At the r2SCAN level, Cs2NiPu3O12 in #166 shows an E_f of -2.32 eV/atom.
At the r2SCAN+rVV10 level, C10H12Cl2N2 in #14 shows a hole effective mass along the b axis of 1.4 m_e and a hole mass along the a-axis of 40 m_e.
At the r2SCAN+U level, Sr3CuTa2O9 in #12 shows a calculated bandgap of 2.57 eV.
At the r2SCAN+U+rVV10 shifted to the HSE06 gap level, KMgMnCl5 in #15 shows a refractive index along the a axis at 589 nm of 1.67, a refractive index n_b at 589 nm of 1.69 and a refractive index at 589 nm normal to the ab plane of 1.70.
At the r2SCAN level, TiTaGaN in #187 shows an E_f of -1.03 eV/atom.
At the r2SCAN level, SrLaPt10 in #47 shows a 400–700 nm absorption cross section per volume of a sphere in water in the small-particle limit of 14 μm²/μm³ and a 700–1350 nm absorption cross section per volume of a sphere in water in the small-particle limit of 4.1 μm²/μm³.
According to r2SCAN shifted to the HSE06 gap, orthorhombic BaCeO3 in #62 has a lowest photon energy with direct absorption coefficient α_dir ≥ 1 μm⁻¹ of 4.43 eV, a calculated onset energy in excess of the band gap E_g of 0.30 eV, a lowest photon energy with direct absorption coefficient α_dir ≥ 10 μm⁻¹ of 4.63 eV, a direct absorption coefficient at 589 nm of 0.00 per μm and an ideal PCE at 0.5 μm absorber thickness (direct transitions only) of 0.0 %.
At the r2SCAN level, Zn2Te3O8 in C2/c shows an electron DOS effective mass of 5.8 m_e, an effective conduction band density of states (300 K) of 3.5e+20 cm^-3, a splitting between the lowest and second-lowest conduction bands of 0.00 eV, a hole effective mass of 5.4 m_e, an effective hole mass for density of states calculations of 13 m_e and a N_v at 300 K of 1.1e+21 cm^-3.
At the r2SCAN level, Ba2HfO4 in #55 shows an average electron effective mass of 0.59 m_e.
According to r2SCAN, ordered ScHf0.75Zr0.25 in #12 has a plasma frequency of 3.04 eV, a Fermi velocity v_F (rms) of 2.45 ×10⁵ m/s, a bulk resistivity × electron mean free path of 14.1 ×10⁻¹⁶ Ω m², a minimum plasma frequency of 2.80 eV, a ħω_p (max) of 3.32 eV and a best-axis ρλ of 12.3 ×10⁻¹⁶ Ω m².
At the r2SCAN+rVV10 level, CaIn2SnBi2 in Pmc21 shows a 400–700 nm absorption cross section per volume of a sphere in water in the small-particle limit of 11 μm²/μm³ and a 700–1350 nm absorption cross section per volume of a sphere in water in the small-particle limit of 3.0 μm²/μm³.
According to r2SCAN, Nb2AuSn in #123 has an incompressibility of 170 GPa.
At the r2SCAN level, Cu2ZnAl in #25 shows a volume per atom of 12.7 Å^3/atom.
According to r2SCAN, La3Au4Al7 in #12 has a 11 component of the elastic stiffness tensor in Voigt notation of 164 GPa, a 12 component of the elastic stiffness tensor in Voigt notation of 50.0 GPa, a 13 component of the elastic stiffness tensor in Voigt notation of 50.8 GPa, a 22 component of the elastic stiffness tensor in Voigt notation of 178 GPa, a 23 component of the elastic stiffness tensor in Voigt notation of 68.2 GPa and a 33 component of the elastic stiffness tensor in Voigt notation of 154 GPa.
According to r2SCAN, Pb2YSbO6 in #15 has a ratio of bulk modulus to shear modulus of 2.05, a longitudinal speed of sound of 4.85 km/s, a shear sound velocity of 2.64 km/s, a mean sound velocity v_m of 2.94 km/s, a Debye temperature of 359 K and a minimum phonon thermal conductivity of 0.95 W/m-K.
At the r2SCAN level, Mg2In3TiS8 in R-3m shows a principal EFG component V_zz at the Mg site of 0.31 ×10²¹ V/m², an asymmetry parameter η of the Mg EFG tensor of 0.00, a Mg quadrupolar coupling constant C_Q (absolute value) of 1.48 MHz, a maximum magnesium nuclear quadrupole resonance (NQR) frequency of 0.445 MHz, a principal EFG component V_zz at the In site of -2.02 ×10²¹ V/m² and an asymmetry parameter η of the In EFG tensor of 0.14.